| compound | system | functional | remark | result |
|---|---|---|---|---|
| Zn_i in amorphous W39Si23N38 | relaxed from the largest voids, mean over sites | RPBE on r2SCAN geometries | the same calculation in r2SCAN missed its lab check; a learned potential made the glass; the glass settled further at some sites; single hops understate the barrier to diffusion | barrier of the easiest single hop 1.28 eV |
| P_i in amorphous ZrB2 | relaxed from the largest voids, mean over sites | r²SCAN | this method missed its lab check; a learned potential made the glass; other atoms move most in some hops; single hops understate the barrier to diffusion | barrier of the easiest single hop 1.32 eV; solution energy at the easiest hop's saddle (against bulk P) 1.35 eV |
| Zr_i in amorphous Ni50Zr50 | relaxed from the largest voids, mean over sites | r²SCAN | this method missed its lab check; a learned potential made the glass; single hops understate the barrier to diffusion | barrier of the easiest single hop 1.18 eV |
| an extra Li atom in amorphous Ru50Zr50 | relaxed from the largest voids, mean over sites | RPBE on r2SCAN geometries | the same calculation in r2SCAN missed its lab check; a learned potential made the glass; single hops understate the barrier to diffusion | barrier of the easiest single hop 0.84 eV |
| Bi_i in amorphous Ta4N | relaxed from the largest voids, mean over sites | PBEsol on r2SCAN geometries | the same calculation in r2SCAN missed its lab check; a learned potential made the glass; single hops understate the barrier to diffusion | barrier of the easiest single hop 2.42 eV; solution energy at the easiest hop's saddle (against bulk Bi) 3.44 eV |
| Na_i in amorphous W50Si20N30 | relaxed from the largest voids, mean over sites | r²SCAN | this method missed its lab check; a learned potential made the glass; the glass settled further at some sites; single hops understate the barrier to diffusion | barrier of the easiest single hop 2.06 eV; solution energy at the easiest hop's saddle (against bulk Na) 2.48 eV |
| Nb_i in amorphous W50Si20N30 | relaxed from the largest voids, mean over sites | RPBE on r2SCAN geometries | the same calculation in r2SCAN missed its lab check; a learned potential made the glass; single hops understate the barrier to diffusion | barrier of the easiest single hop 1.82 eV |
| an extra Li atom in amorphous Ti38B25N37 | relaxed from the largest voids, mean over sites | r²SCAN | this method missed its lab check; a learned potential made the glass; other atoms move most in some hops; single hops understate the barrier to diffusion | barrier of the easiest single hop 1.23 eV; solution energy at the easiest hop's saddle (against bulk Li) 0.41 eV |
| P_i in amorphous W50Si20N30 | relaxed from the largest voids, mean over sites | PBEsol on r2SCAN geometries | the same calculation in r2SCAN missed its lab check; a learned potential made the glass; single hops understate the barrier to diffusion | barrier of the easiest single hop 1.33 eV; solution energy at the easiest hop's saddle (against bulk P) 1.16 eV |
| Y_i in amorphous Ru50Zr50 | relaxed from the largest voids, mean over sites | r²SCAN | this method missed its lab check; a learned potential made the glass; single hops understate the barrier to diffusion | barrier of the easiest single hop 1.51 eV |
| W_i in amorphous Cu50Zr50 | relaxed from the largest voids, mean over sites | RPBE on r2SCAN geometries | the same calculation in r2SCAN missed its lab check; a learned potential made the glass; other atoms move most in some hops; single hops understate the barrier to diffusion | barrier of the easiest single hop 0.85 eV |
| an extra Ti atom in amorphous W50Si20N30 | relaxed from the largest voids, mean over sites | RPBE on r2SCAN geometries | the same calculation in r2SCAN missed its lab check; a learned potential made the glass; other atoms move most in some hops; the glass settled further at some sites; single hops understate the barrier to diffusion | barrier of the easiest single hop 1.62 eV; solution energy at the easiest hop's saddle (against bulk Ti) 0.46 eV |
| In_i in amorphous Ti47N33O20 | relaxed from the largest voids, mean over sites | RPBE on r2SCAN geometries | the same calculation in r2SCAN missed its lab check; a learned potential made the glass; the glass settled further at some sites; a lower path may be missing; single hops understate the barrier to diffusion | barrier of the easiest single hop 1.51 eV; solution energy at the easiest hop's saddle (against bulk In) 3.39 eV |
| Pt_i in amorphous TaB2 | relaxed from the largest voids, mean over sites | RPBE on r2SCAN geometries | the same calculation in r2SCAN missed its lab check; a learned potential made the glass; some hops end in hardly any well; single hops understate the barrier to diffusion | barrier of the easiest single hop 1.91 eV; solution energy at the easiest hop's saddle (against bulk Pt) 2.36 eV |